crystal  symmetry  method  elastic Debye temperature [K]
Al2SrTe4  No. 125  PBEsol  195.5